F on O's site in amorphous InGaZnO4 (mean over 4 sites with 2 Ga + 1 Zn around the replaced O) was studied in HSE06 (remark: a learned potential made the glass; not checked against measurements), where its incorporation energy of ½F2 into the O vacancy (initial charge 0, final charge +1, Fermi energy at the CBM, negative if exothermic) equals -4.44 eV and its incorporation energy of ½F2 into the O vacancy (initial charge +2, final charge +1, Fermi energy at the CBM, negative if exothermic) equals -4.24 eV.